{"compound": "Y5Ge3", "space_group": "P63/mcm", "system": "Hf substituting for Y (8-fold site), 1 in 20", "method": "OFR2", "DOS near EF (about ±0.4 eV) [states/eV per atom]": 0.623}
{"compound": "MoFe4 intermetallic", "space_group": "I4/m", "system": "neutral iron vacancy defect (Vac_{Fe}), Mo-rich limit, 25-atom supercell", "method": "DFT-r2SCAN", "remark": "doubtful: it includes the strain energy of another functional's geometry", "formation enthalpy [eV]": 2.29}
{"compound": "Ti2CSb", "space_group": "P63/mmc", "system": "(11-20) surface, 8.0 Å film", "method": "SOGGA", "work function [eV]": 4.11}
{"compound": "CdMgSeTe (010)", "space_group": "Cc", "system": "8.8-Å-thick slab", "method": "DFT-PBEsol", "EA [eV]": 3.83}
{"compound": "rubidium thallium gold iodide RbTlAu2I4", "space_group": "I222", "system": "(001)-oriented surface, 13.0-Å-thick slab", "method": "DFT-HSE06", "EA [eV]": 2.82}
{"compound": "Zn3AuRhIrZr3", "space_group": "P3", "method": "r2SCAN+rVV10", "DOS near EF (about ±0.4 eV) [states/eV per atom]": 0.590}
{"compound": "TaCs2BrI5", "space_group": "I4mm", "system": "substitutional sulfur impurity at the bromine site (S_{Br}), substitution level 1/4", "method": "DFT-r2SCAN", "unit-cell parameter a [angstrom]": 8.212, "cell parameter along the c axis [angstrom]": 11.47, "d_avg (doped site to nearest atom) [angstrom]": 2.182, "atomic volume change ΔΩ/Ω0 [%]": 0.048}
{"compound": "Ti2Co", "space_group": "I4/mmm", "method": "DFT-HSE06", "remark": "doubtful: it includes the strain energy of another functional's geometry", "formation energy from the elements [eV atom⁻¹]": -0.31}